surface reaction CH<sub>3</sub>N_ads → CH<sub>3</sub>_ads + N_ads on single-crystal Mo(111) by RPBE//rev-vdW-DF2 (remark: not checked against measurements) → reaction energy with each species adsorbed separately -0.66 eV
the reaction C2H4* → 2 CH2* on Ru(10-11) by r2SCAN+rVV10//rev-vdW-DF2 (remark: not checked against measurements) → reaction energy with each species adsorbed separately -0.40 eV
α-cristobalite SiO<sub>2</sub>(101) terminated by 4.9 non-geminal single silanol groups per nm², reaction O-Si(OEt)3* → O-Si(OH)(OEt)2* + CH2=CH2 (alkene elimination; following O-H* + Si(OEt)4 → O-Si(OEt)3* + EtOH; the grafted Si is bonded to one O of the surface), cell cross-section 1.63 nm² parallel to the surface by HSE06-D3(BJ)//r2SCAN+rVV10 (remark: not checked against measurements) → ΔE<sub>rxn</sub> (separated products) 1.05 eV, reaction energy to separated products at the most favorable site found 0.92 eV, energy change of reaction up to the adsorbed products 0.68 eV, energy of desorption of the gaseous product 0.38 eV
OH- and NH-terminated β-Si<sub>3</sub>N<sub>4</sub>(0001) (6.0 OH/nm², 6.0 NH/nm²), reaction Ru(dmbd)(CO)3 → Ru(dmbd)(CO)2* + CO (Ru(dmbd)(CO)3 = tricarbonyl(2,3-dimethylbutadiene)ruthenium), cell footprint 1.50 nm² by rev-vdW-DF2//r2SCAN+rVV10 (remark: not checked against measurements; the slab has a lower form) → reaction energy with the products still adsorbed, referenced to the separated reactants 0.86 eV, reaction energy from the separated reactants to the separated products 0.98 eV, energy required to desorb the gaseous product 0.12 eV